{"compound": "Y2TaB6", "space_group": "P6/mmm", "method": "r²SCAN", "states at the Fermi level per eV per atom of its element (Y 4d)": 0.40, "states at the Fermi level per eV per atom of its element (Ta 5d)": 0.36, "states at the Fermi level per eV per atom of its element (B 2p)": 0.094}
{"compound": "ErPtGa", "space_group": "Pnma", "method": "r²SCAN", "nearest neighbours (Pt–Ga) [Å]": 2.58, "nearest neighbours (Er–Pt) [Å]": 2.87}